Ti_Al-Y_Al in AlN (aluminium nitride) (charge 0, spin 1/2, about Cs symmetry, nucleus: Al with 4 N at 1.84 to 1.91 Å, 3.22 Å from the atom with the most spin, mean of 2 alike) was studied in HSE06 (remark: the isotropic part lacks core polarization), where its principal ²⁷Al hyperfine coupling of smallest magnitude equals 0.76 MHz, its intermediate-magnitude principal value of the ²⁷Al hyperfine tensor equals 1.65 MHz and its ²⁷Al principal hyperfine constant A_ii (largest in magnitude) equals 3.13 MHz. Within r²SCAN, germanium diffusion by exchange with a vacancy in Nb₂N (niobium subnitride) in No. 162 (at a Nb lattice site with a paired Nb vacancy, rich limits bounded by the pure elements or by spontaneously forming vacancies, no competing compounds included) (remark: this method missed its lab check; diffusion in real samples may be far faster) is found to have an activation energy for diffusion including vacancy formation in the niobium-rich limit of 5.39 eV and an activation energy for diffusion including vacancy formation in the nitrogen-rich limit of 3.81 eV. Randomly placed Ti atoms on Al sites in CuAl2 in I4/mcm (11.9 per 100 lattice sites, or 18% of the Al sites) was studied in r2SCAN on PBEsol geometries, where its approximate percentage of the projected density of states at E_F on Cu atoms equals 29 %, its approximate percentage of the projected density of states at E_F on Al atoms equals 15 % and its approximate percentage of the projected density of states at E_F on Ti atoms equals 56 %. Within r2SCAN+rVV10, a C atom (bonded to 3 H and C) of intact adsorbed EtCOOH on hydroxylated monoclinic ZrO2(-111), with 4.5 bridging OH per nm² (coverage 0.75 per nm²) (remark: at best metastable, as a reacted form is lower; a bond of the surface opens) is found to have a d_C-H of 1.09 Å, a carbon–carbon bond length of 1.52 Å and a z coordinate relative to the highest non-hydrogen atom of the slab without adsorbate of 2.8 Å. A Ga atom (neighbours O at 1.82, 1.84, 1.85 and 1.87 Å; nearest metal Ga at 3.01 Å; 2.05 Å from the defect) at an O vacancy (charge +2; the missing O was bonded to 1 In and 2 Ga; nearest metals Ga at 2.0 Å, Ga at 2.1 Å, In at 2.2 Å, Ga at 3.3 Å and Ga at 3.5 Å) in amorphous In-Ga-O with In:Ga = 1:2 was studied in r²SCAN (remark: not checked against measurements; a learned potential made the glass; without the cell's charged background, about 0.2 eV higher per unit of positive charge; with the core hole its sign may differ), where its initial-state Ga 1s core-level binding energy shift relative to the Ga average in the defect-free film equals 0.41 eV and its ΔE_B(Ga 1s, initial state) with respect to the same site in the defect-free cell equals 0.87 eV. Within HSE06, a vacancy on the C sublattice near the nitrided SiO₂/4H-SiC interface on the polar faces (3.8 Å into the 4H-SiC from interface 1, the Si face, (0001), of 4H-SiC against nitrided SiO2, at a site bonded to 4 Si) (remark: one site in one model; a metastable level; this method missed its lab check) is found to have a position of the 0/-1 charge transition level relative to the valence-band maximum of 4H-SiC of 2.67 eV, a 0/-1 charge-transition level with respect to the 4H-SiC CBM, positive below it of 0.46 eV, a (0/-1) charge transition level above the VBM of amorphous SiO₂ of 5.19 eV, a trap level (0/-1) below E_C of a-SiO₂ of 2.29 eV, a position of the -1/-2 charge transition level relative to the valence-band maximum of 4H-SiC of 2.49 eV and a -1/-2 charge-transition level with respect to the 4H-SiC CBM, positive below it of 0.64 eV. Within r2SCAN ΔSCF on r2SCAN+rVV10 geometries, a C atom (bonded to H and 2 C, and to 2 Ta of the surface) of intact adsorbed hexafluoroacetylacetone (enol) on pristine Ta(110) (θ = 0.81 nm⁻²) (remark: not checked against measurements) is found to have a core-level C 1s binding-energy shift (relative to C bonded to H and 2 C in gaseous Hhfac, after adding the adsorbate-free surface's work function) of -2.48 eV, an initial-state part of the C 1s shift (relative to C bonded to H and 2 C in gaseous Hhfac, after adding the adsorbate-free surface's work function) of 0.49 eV and a final-state (screening) part of the C 1s shift (relative to C bonded to H and 2 C in gaseous Hhfac, after adding the adsorbate-free surface's work function) of -2.97 eV. Within PBE0-D4//rev-vdW-DF2, gaseous MgC17H33NO3 in the saturated vapor over solid Mg2(thd)2(dmamp)2 (crystal of discrete molecules packed in P-1, 1 f.u. in the primitive cell) (remark: the same calculation in rev-vdW-DF2 missed its lab check on differences between like compounds; melting and decomposition are ignored; this method overstates metal-organics' vapor pressures, on average over tenfold; a very soft mode may overstate the entropy and pressure) is found to have a mole fraction at T(P_vap = 1 Torr) of 3.3e-10.